Calculated properties

Within PBEsol on HSE06 geometries, the N_Si–Pt_Si complex in diamond cubic Si (charge 0, spin 1/2, about C1 symmetry, nucleus: Si with 1 Pt at 2.34 Å and 3 Si at 2.35 to 2.40 Å, 2.34 Å from the atom with the most spin) (remark: this charge is never the stable one; the isotropic part lacks core polarization) is found to have an isotropic ²⁹Si hyperfine coupling a of -26.1 MHz and an axial ²⁹Si hyperfine coupling b (A∥ = a + 2b) of -5.65 MHz.
Interstitial N next to interstitial O in 4H-SiC [P63mc] (4H polytype, charge 0, spin 1/2, about Cs symmetry, nucleus: Si with 1 O at 1.81 Å, 1 N at 1.83 Å and 3 C at 1.88 to 1.92 Å, 1.83 Å from the atom with the most spin) was studied in PBEsol on HSE06 geometries (remark: this charge is never the stable one; the isotropic part lacks core polarization), where its isotropic ²⁹Si hyperfine coupling a equals 12.8 MHz and its axial ²⁹Si hyperfine coupling b (A∥ = a + 2b) equals 0.25 MHz.
Within HSE06, Tc_Si in quartz (SiO2) [P3221] (charge +2, spin 1/2, about C2 symmetry, nucleus: Si with 4 O at 1.58 to 1.74 Å, 3.28 Å from the atom with the most spin, mean of 2 alike) (remark: the isotropic part lacks core polarization) is found to have an isotropic ²⁹Si hyperfine coupling a of -2.84 MHz and an axial ²⁹Si hyperfine coupling b (A∥ = a + 2b) of -0.90 MHz.
A vacancy of N next to a vacancy of Si in beta-Si3N4 [P63/m] (charge +1, spin 1, on the N site with 3 Si at a mean 1.73 Å, about C1 symmetry, nucleus: Si with 4 N at 1.71 to 1.74 Å, 3.25 Å from the atom with the most spin, mean of 2 alike) was studied in HSE06 (remark: the isotropic part lacks core polarization), where its isotropic ²⁹Si hyperfine coupling a equals 15.1 MHz and its axial ²⁹Si hyperfine coupling b (A∥ = a + 2b) equals -0.66 MHz.